First-principles data

thermal-mode ALD Ir on Ir(111) (precursor: IrCl(CO)3, co-reactant: H2), doses: 10 Pa for 2 s then 100 Pa for 10 s, with 5 s purges by a mean-field microkinetic model on optB88-vdW//rev-vdW-DF2 (worse than guessing on published processes) (remark: this model missed its lab check; the model has no sink for the precursor's carbon, so any that stays limits growth) → lowest deposition temperature within the ALD window, scanned from 50 to 400 °C 100 °C
ruthenium growth on Ru(0001) by thermal ALD with sequential pulses of Ru(COD)(CO)3 and N2O, doses: 10 Pa for 2 s then 100 Pa for 10 s, with 5 s purges, cod: 1,5-cyclooctadiene by a mean-field microkinetic model on rev-vdW-DF2 (worse than guessing on published processes) (remark: this model missed its lab check; the model has no sink for the precursor's carbon, so any that stays limits growth; rests on which adsorbates are assumed to crowd each other; the precursor may go on decomposing, so the real window may end far lower; the film may be impure; near this end, may be a numerical spike; near this end, a gap in growth may be false, as a full layer can jam in the model; near this end, the cycles swing, perhaps falsely, and their mean is taken) → lowest deposition temperature within the ALD window, scanned from 50 to 400 °C 350 °C
thermal ALD of Rh on Rh(111) from Rh(C2H4)2Cp, then O2, then CH3OH, doses: 10 Pa for 2 s then 100 Pa for 10 s then 100 Pa for 10 s, with 5 s purges by a mean-field microkinetic model on rev-vdW-DF2 (worse than guessing on published processes) (remark: this model missed its lab check; depends on steps whose barriers are unknown; the model has no sink for the precursor's carbon, so any that stays limits growth; the precursor may go on decomposing, so the real window may end far lower; the film may be impure) → lowest deposition temperature within the ALD window, scanned from 50 to 400 °C 125 °C
thermal ALD of Mo on Mo(110) from MoOF4, then H2, doses: 10 Pa for 2 s then 100 Pa for 10 s, with 5 s purges by a mean-field microkinetic model on rev-vdW-DF2 (worse than guessing on published processes) (remark: this model missed its lab check; saturation is unsure, as dense layers rebuild the surface; the precursor may go on decomposing, so the real window may end far lower; the film may be impure; by-products leave only because the model's crowding weakens their binding) → lowest deposition temperature within the ALD window, scanned from 50 to 400 °C 300 °C, upper bound of the ALD temperature window, 50–400 °C scan 400 °C